DFT results

compound  system  method  remark  result
monoclinic hafnium dioxide  defect pair of a C substitutional on O and interstitial Cu  HSE  the host may rearrange around C_O–Cu_i(-3); a level of C_O–Cu_i may be missing  metastable triple acceptor level (2−/3−) above Ev 5.09 eV; metastable triple acceptor level (2−/3−) below Ec 0.59 eV
melilite-type Y₂Be₂GeO₇  (100) surface, O termination above Y, from the bulk band edges  HSE  -  ionization potential (IP) 7.2 eV